DFT results

formula	case	theory	remark	segregation energy at the most stable site, relative to a substitutional site in bulk Mo (negative = favorable segregation) [eV]
Mo (bcc) sigma-5 (310)[001] symmetric tilt boundary containing As	solute coverage of one atom per 0.78 nm²	RPBE	the same calculation in r2SCAN missed its lab check	-0.91